cubic Cs<sub>6</sub>RbNaPb<sub>8</sub> (Pa-3, no. 205), temperature: 300 by Boltzmann equation in r2SCAN+rVV10 -> r2SCAN BTE mode-averaged phonon linewidth normalized by frequency at 300 K 11.00 %